Calculated properties

* SbS (P21/c), (120) surface: r2SCAN+rVV10 surface energy γ 0.21 J/m²
* LaNi₄Sb₃O₁₂(1-10) surface (P1): DFT (r2SCAN) surface energy γ 0.99 J/m²
* L21 Cu₂ZrAl(111) surface: DFT (r2SCAN) surface energy γ 1.90 J/m²
* half-Heusler ZrRuSb(331) surface: DFT (r2SCAN) surface energy γ 1.49 J/m²
* scheelite-type calcium selenate(001) surface: DFT (r2SCAN) surface energy γ 0.50 J/m²
* ZrPdGa₂(130) surface (Cmcm): DFT (r2SCAN) surface energy γ 1.47 J/m²
* Zr₂Mn₃Ir(21-31) surface (R-3m): DFT (r2SCAN) surface energy γ 2.17 J/m²
* Sc6As5Se (C2/m), (10-1) surface: DFT (r2SCAN) surface energy γ 0.70 J/m²
* Sc₅O₇(31-1) surface (C2/m): r2SCAN+rVV10 surface energy γ 1.52 J/m²
* chalcopyrite copper aluminium disulphide(101) surface (I-42d): DFT (r2SCAN) surface energy γ 0.63 J/m²
* V₆MnGa(10-17) surface (R-3m): DFT (r2SCAN) surface energy γ 2.34 J/m²
* Na₈Tl₇Ni₈ScF₄₈(10-11) surface (P312): DFT (r2SCAN) surface energy γ 0.47 J/m²
* Sc2Zn2In (P4/mbm), (100) surface: DFT (r2SCAN) surface energy γ 1.45 J/m²
* HfZr₄O(010) surface (C2/c): r2SCAN+rVV10 surface energy γ 2.14 J/m²
* La₆Co₂Ag(011) surface (Immm), no spin: DFT (r2SCAN) (remark: perhaps lowered by a distortion) surface energy γ 0.77 J/m²
* Y₆Mg₅Sn(100) surface (Cmmm): DFT (r2SCAN) surface energy γ 1.04 J/m²